{"formula": "tetragonal MgCu2SiS4", "sg": "I-42m", "xc": "LDA", "remark": "without LO-TO splitting", "highest zone-center phonon [cm⁻¹]": 516}
{"formula": "tetragonal Zr2VMnGe2", "sg": "P-4m2", "xc": "LDA", "lowest optical phonon at the zone centre (negative if imaginary) [cm⁻¹]": 70.96}
{"formula": "trigonal Pd3Sb2S8", "sg": "P-3m1", "xc": "HSE06+D3(BJ)", "electron effective mass [electron masses]": 0.36}
{"formula": "rhombohedral MgBe4SSe4", "sg": "R3m", "case": "+2% equibiaxial strain in (10-10)", "xc": "r2SCAN", "electron effective mass [electron masses]": 0.39}
{"formula": "hexagonal nickel nitride", "case": "+2% equibiaxial strain in (10-10)", "xc": "r2SCAN+rVV10", "density of states within about 0.2 eV of the Fermi level [states/eV per atom]": 0.580}
{"formula": "wakefieldite (yttrium orthovanadate)", "case": "-1% equibiaxial strain in (100)", "xc": "SCAN+rVV10", "electron effective mass [electron masses]": 1.14}
{"formula": "trigonal VWMoSe6", "sg": "P3m1", "xc": "r2SCAN", "remark": "doubtful: so small a gap may close between the k-points", "calculated band gap [eV]": 0.03}
{"formula": "tetragonal Ni12SnSi3", "sg": "P4/mmm", "xc": "BEEF-vdW", "volume [Å³ per atom]": 11.4}
{"formula": "AsCl5", "sg": "C2/m", "case": "at 1.5 GPa", "xc": "LDA", "remark": "doubtful", "hole mass (harmonic mean over directions) [m_e]": 2.545}
{"formula": "tetragonal Ag9Pd", "sg": "P4/m", "xc": "SevenNet-0 (machine-learned potential)", "formation energy [eV per atom]": -0.02}
{"formula": "rhombohedral In4NSb3", "sg": "R3m", "case": "external pressure of 6 GPa", "xc": "r2SCAN", "lattice constant a [Å]": 4.203, "lattice constant c [Å]": 42.59, "density [g/cm³]": 6.411, "mean distance to the nearest neighbour [Å]": 2.519, "shortest distance from Sb to its first shell of neighbours [Å]": 2.687, "longest distance from Sb to its first shell of neighbours [Å]": 2.767}
{"formula": "tetragonal LaRuPtSi2", "sg": "P4/nmm", "xc": "r2SCAN+rVV10", "volume [Å³ per atom]": 17.7}
{"formula": "monoclinic Al4B2N4AsP", "sg": "Cm", "xc": "r2SCAN+D3(BJ)-ATM", "static dielectric constant": 10.4}
{"formula": "trigonal SrCu2GeSb2", "sg": "P-3m1", "xc": "MS-PBEl", "calculated band gap [eV]": 0.00}
{"formula": "monoclinic Au3InSbBi", "sg": "P21/m", "xc": "PBEsol", "lattice constant a [Å]": 7.104, "lattice constant b [Å]": 4.325, "lattice constant c [Å]": 8.894, "density [g/cm³]": 12.74, "mean distance to the nearest neighbour [Å]": 2.791, "β of the conventional cell [°]": 98.69}
{"formula": "Cr3Ge", "sg": "Pm-3n", "case": "-4.5% biaxial strain in the (111) plane", "lab value": "unstrained Cr3Ge (A15, Pm-3n): band gap 0 eV (a metal, no gap)", "xc": "LAK", "calculated band gap [eV]": 0.00}